otherwise clean Ge(001)-2×1, reaction PH2* → PH* + H* (decomposition of an adsorbed fragment; the group's H moves to a surface Ge atom that is bonded to its site, and its P atom bonds to a surface Ge atom that is bonded to its site) at neighbouring atoms of two dimers in one row (Ge-PH2 and Ge-H), 2.56 nm² cell; HSE06-D3(BJ)//r2SCAN+rVV10 (remark: not checked against measurements); reaction energy: -0.04 eV
W((CH3)3CN)2(N(CH3)2)2 adsorbed on Si-terminated tetragonal WSi2(112); detailed balance with unit sticking on rev-vdW-DF2 (remark: this method missed its lab check on binding energies); log10 of the desorption rate constant in s⁻¹ (200 °C): -4.9; log10 of the desorption rate constant in s⁻¹ (300 °C): 0.0; log10 of the desorption rate constant in s⁻¹ (400 °C): 3.4
gaseous ZrF4(PMe3), name: tetrafluoro(trimethylphosphine)zirconium; B2GP-PLYP-D3(BJ)//ωB97X-D3(BJ) (remark: not checked against measurements); vertical ionization energy: 9.80 eV; adiabatic ionization energy: 8.43 eV
the reaction SiClF2* → SiClF* + F* on Si-terminated TaSi2(10-12); harmonic transition-state theory on rev-vdW-DF2 (remark: this method missed its lab check on barriers); log10 of the forward rate constant in s⁻¹ (200 °C): 9.7; log10 of the forward rate constant in s⁻¹ (300 °C): 10.4; log10 of the forward rate constant in s⁻¹ (400 °C): 10.9
unsupported (101) slab of rutile TiO2 (space group P42/mnm) containing 6 cation layers, cell: 2×1, cell area: 50 Å², HF uptake: 2 per face per cell; LDA on r2SCAN+rVV10 geometries (remark: not checked against measurements); surface energy (mean of both faces, relative to the crystal and free HF at 0 K): -0.01 J/m2; energy change from the bare film (per HF taken up, negative if favorable): -2.151 eV
IrAl(110)/Pca2_1-ZrO2(001)/IrAl(110) heterostructure under short-circuit boundary conditions, 8 cation layers thick, CsCl-type IrAl strained to match the film, single domain with abrupt interfaces, polarization relative to cubic fluorite, layers numbered along the polarization direction; r2SCAN+rVV10 (remark: not checked against measurements); mean cation Bader charge in cation plane 1: 2.54 e; mean cation Bader charge in cation plane 2: 2.68 e; mean cation Bader charge in cation plane 3: 2.68 e; mean cation Bader charge in cation plane 4: 2.68 e; mean cation Bader charge in cation plane 5: 2.68 e; mean cation Bader charge in cation plane 6: 2.68 e
gaseous Pd(allyl)F, name: (allyl)fluoropalladium; binary-encounter-Bethe (BEB) theory on Hartree-Fock orbitals with an ωB97M-V threshold (remark: not checked against measurements; Hartree-Fock's electronic state may differ from DFT's); electron-impact ionization rate coefficient (Maxwellian electrons, kT = 2 eV): 2.3e-16 m³/s; electron-impact ionization rate coefficient (Maxwellian electrons, kT = 3 eV): 1.9e-15 m³/s; electron-impact ionization rate coefficient (Maxwellian electrons, kT = 5 eV): 1.3e-14 m³/s; electron-impact ionization rate coefficient (Maxwellian electrons, kT = 10 eV): 7.6e-14 m³/s
(0001) face of ruthenium with 25% of its hcp hollows filled by oxygen in a 2×2 superstructure, surface Ru atom (bonded to H and 9 Ru, and to Al of the adsorbate; 1.2 Å below the adsorbate-free surface's top heavy atom) beside reacted AlHMe2 (split into CH4Al (on O and Ru) and CH3 (on Ru)), at a coverage of 0.99/nm²; PBEsol ΔSCF on r2SCAN+rVV10 geometries (remark: its lab check passed, but had no case like this; other products may be lower); core-level Ru 3d5/2 binding energy (from the Fermi level, calibrated to one measured line): 279.71 eV; core-level Ru 3d5/2 binding-energy shift (relative to the substrate's own line): -0.28 eV
H/Si(111) at a coverage of one H on every top-layer Si atom, etch step (*Si)GeH2(OH) + HCl(g) → *SiH + GeH2Cl(OH)(g) (HCl breaking the last Ge-Si back bond), periodic slab with a lateral area of 1.15 nm²; RPBE//r2SCAN+rVV10 (remark: r2SCAN+rVV10 missed its lab check on barriers); activation barrier (from the adsorbed state): 1.88 eV; transition-state energy (relative to the separated reactants): 1.76 eV; reverse barrier (from the adsorbed products): 2.26 eV
SiMe3F adsorbed on bare NiAl(110), molecular adsorption, coverage 1.08 nm⁻²; r2SCAN+rVV10; shortest bond from adsorbate F to surface Al: 2.07 Å; largest change in Si-F bond length on adsorption: 0.058 Å; largest change in Si-C bond length on adsorption: -0.010 Å
gas-phase ion-pair dissociation e⁻ + CoCl(CO)2 → Co(CO)2⁺ + Cl⁻ + e⁻; CCSD(T)//ωB97X-D3(BJ) (remark: not checked against measurements); thermochemical threshold energy at 0 K: 7.29 eV
V_O filled by one H in amorphous In-Ga-O, In:Ga = 2:1, averaged across sites; DD-PBE0 (remark: a learned potential made the glass; not checked against measurements); reaction energy per H of filling the vacancy from H2 gas (negative if favourable) (charge 0 when empty and +1 when filled, Fermi level at the conduction band minimum): -0.34 eV; reaction energy per H of filling the vacancy from H2 gas (negative if favourable) (charge +2 when empty and +1 when filled, Fermi level at the conduction band minimum): -0.28 eV
hydrogen interstitial in low-density a-InGaZnO4 with a density of 4.75 g cm⁻³; r²SCAN (remark: a learned potential made the glass; probably too shallow; only 16 of 32 sites gave a value; leaves out levels buried in the valence band); standard deviation over sites of the filled Kohn-Sham level of H (charge -1): 0.14 eV
gas-phase dissociative electron attachment e⁻ + SiBr(NMe2)3 → SiBr(NMe2)2 + NMe2⁻; r2SCAN-D4//ωB97X-D3(BJ) (remark: not checked against measurements); thermochemical threshold energy at 0 K: 3.35 eV
insertion channel of the gas-phase SiH2 + MoOF4 reaction leading to MoO(SiH2F)F3; PBE0-D3(BJ)//ωB97X-D3(BJ) (remark: the same calculation in ωB97M-V missed its lab check on transition metals' reaction enthalpies); reaction enthalpy at 298 K: -268.6 kJ/mol
reaction SnCl3(OCH2CF3)(g) → SnCl3(g) + OCH2CF3(g); ωB97M-V//ωB97X-D3(BJ) (remark: not checked against measurements); bond dissociation energy at 0 K: 3.14 eV
the aqueous cleavage of the Si-N bond of Si(NH2)3-NH2 (a cluster model of silicon nitride) by NH2O⁻, 3 further explicit waters, etchant at 1 mol/L, associative path; ωB97M-V/C-PCM//B3LYP-D4 (remark: this method missed its lab check); Gibbs energy of the product complex relative to the separated reactants (25 °C): -9.9 kJ/mol
Zr(NMe2)4 adsorbed on TiN(111), with a full layer of O in the places of the next N, coverage 0.68 per nm², reacted: split into ZrC6H18N3 (on O) and C2H6N (on Ti), 1 Zr-N bond opened; r2SCAN+rVV10 (remark: not checked against measurements; an idealized termination; other products may be lower); reactive adsorption energy from the gas (negative if exothermic): -2.82 eV
hydrogenated a-SiCN containing 39 atom % H (Si36N22C28H54 supercell), reaction Si-CH3 + H2S → Si-SH + CH4 of one molecule with one Si-CH3 bond, at one representative 1.87 Å Si–C bond, attacked Si coordinated by 1 H and 3 C, leaving C by 3 H and 1 Si at 105°, 113° and 114° to that bond; r2SCAN+rVV10 (remark: the glass is a bond-switching model; the highest of 2 saddles); zero-point correction to the transition-state energy (relative to the free gas and the empty glass): 0.04 eV
the gas-phase reaction Ge(OMe)4 → Ge(OMe)3 + OMe; r2SCAN-D4//PBE0-D3(BJ) (remark: not checked against measurements); bond dissociation enthalpy at 298 K: 341.7 kJ/mol
the aqueous equilibrium [Ge(OH)5]⁻ + H2O ⇌ [Ge(OH)6]²⁻ + H⁺; r2SCAN-D4/SMD//B3LYP-D4 with no outer waters and a literature proton hydration energy (remark: the same calculation in ωB97M-V/SMD missed its lab check; the method's mean absolute error on like measurements is 4.0 log units); pKa at 25 °C: 20.2
zinc-blende boron monophosphide, Cr atom occupying a B lattice site, +1 charge state with 2 unpaired e⁻, excluding scattering by free carriers; r2SCAN + T-matrix and Boltzmann transport (remark: this method missed its lab check on dopants that give free carriers; leaves out scattering by the defect's spin or reorientation); lattice thermal conductivity at 300 K (1e17 defects/cm³): 467 W/(m K); lattice thermal conductivity at 300 K (1e18 defects/cm³): 432 W/(m K); lattice thermal conductivity at 300 K (1e19 defects/cm³): 317 W/(m K); lattice thermal conductivity at 300 K (1e20 defects/cm³): 149 W/(m K); lattice thermal conductivity at 300 K (1e21 defects/cm³): 51.2 W/(m K)
Bi-substituted polar orthorhombic Hf0.5Zr0.5O2 with Bi on 18.8% of cation sites and 4.69% of the O sites vacant to compensate it, cell and ions relaxed to zero stress, single Hf13Zr13Bi6O61 SQS cell; r²SCAN (remark: not checked against measurements; uncertain, as one strain is very soft); Hill bulk modulus: 178 GPa; Hill shear modulus: 66 GPa
bare Cu(100), reaction SiMe3(NMe2) → C5H14NSi* + H* (by C-H scission; SiMe3(NMe2) = (dimethylamino)trimethylsilane), 1.01 nm² cell; RPBE//r2SCAN+rVV10 (remark: r2SCAN+rVV10 missed its lab check on barriers); activation barrier (from the adsorbed state): 1.49 eV; transition-state energy (relative to the separated reactants): 2.16 eV